First-principles data

[HSE06] Rb2AsP2 [Fmmm]: theoretical widest gap near the Fermi level = 1.245 eV, theoretical gap between filled and empty levels = 1.245 eV
[r²SCAN] Ge4 Mo1 Ta1 Ti4 Zr2 [I4mm]: bulk modulus = 154 GPa
[HISS] ordered CdS₀.₇₅Se₀.₂₅(010) slab [Pmn2₁], 14.4-Å-thick slab: electron affinity = 4.18 eV
[MACE-MPA-0 (machine-learned potential)] Ga2 Ir1 La1 Ru1(100) slab [I4̄m2], 4.4-Å-thick slab: surface energy = 1.31 J/m²